According to DFT-HSE06, Rb2K2Mg2SnSi (Amm2, no. 38) has a computed lowest direct band-gap energy E_dir of 0.758 eV.